At the r2SCAN molecular dynamics level, the recoil ejection of O from the surface of bare wurtzite ZnO(10-10) (kick 50° from the outward normal at a random open azimuth to the O atom, which has 3 O-Zn bonds to the surface and is outermost, 1.34 nm² cell at 0 K, one trajectory after a recoil of 9.661 eV) (remark: may be off, as the trajectory didn't conserve energy well) shows an upward displacement of the O atom at 7.75 fs of 0.53 Å, an upward displacement of the O atom at 15.37 fs of 1.02 Å, an upward displacement of the O atom at 25.42 fs of 1.54 Å, an upward displacement of the O atom at 36.67 fs of 2.00 Å, an upward displacement of the O atom at 52.91 fs of 2.51 Å and an upward displacement of the O atom at 74.55 fs of 3.02 Å.